First-principles data

PBEsol run on PdCa₄ (Pm3̄m) finished: compression modulus = 27 GPa
MACE-MPA-0 (machine-learned potential) run on PbSn₃Ba₂O₆ (P1) finished: compression modulus = 28 GPa
PBEsol run on MnRb₂Cl₅Br (I4mm) finished: compression modulus = 13 GPa
PBEsol run on CoFe₄Zr (R3m) finished: compression modulus = 176 GPa